1. MoCr2PtN (P4/mmm): r²SCAN N(EF) including spin-orbit coupling 0.60 per eV per atom
2. Ca3Au9In2 (Immm): r²SCAN N(EF) including spin-orbit coupling 0.30 per eV per atom
3. Cr2VTe6 (C2/m): r2SCAN+rVV10 N(EF) including spin-orbit coupling 0.41 per eV per atom
4. Sc6PdAu5 (Cmmm): r²SCAN N(EF) including spin-orbit coupling 0.66 per eV per atom
5. VAuGa (P21/m): r²SCAN N(EF) including spin-orbit coupling 0.39 per eV per atom
6. Pt2RhSb (Cmmm): r²SCAN N(EF) including spin-orbit coupling 0.34 per eV per atom
7. LaHfN2 (R-3m): r²SCAN N(EF) including spin-orbit coupling 0.27 per eV per atom, atomization energy per atom with SOC 6.64 eV per atom
8. W2Mo5Cr (P2/m): r²SCAN N(EF) including spin-orbit coupling 0.43 per eV per atom
9. CoPtP (F-43m): r²SCAN N(EF) including spin-orbit coupling 0.34 per eV per atom, atomization energy per atom with SOC 4.78 eV per atom
10. Sc4BiAsSe2 (P2/m): r²SCAN N(EF) including spin-orbit coupling 0.48 per eV per atom
11. Ta5NiRu6 (Immm): r²SCAN N(EF) including spin-orbit coupling 0.50 per eV per atom, atomization energy per atom with SOC 6.93 eV per atom
12. W3MoTe2Se4S2 (P3m1): r2SCAN+rVV10 N(EF) including spin-orbit coupling 0.03 per eV per atom
13. HfFeGe2 (Pbam): r²SCAN N(EF) including spin-orbit coupling 0.42 per eV per atom
14. YMg2Au8 (C2/m): r²SCAN N(EF) including spin-orbit coupling 0.26 per eV per atom
15. Ba5Pt2Au2 (Cmce): r²SCAN N(EF) including spin-orbit coupling 0.50 per eV per atom
16. Ti6GeSb2 (P-62m): r²SCAN N(EF) including spin-orbit coupling 0.38 per eV per atom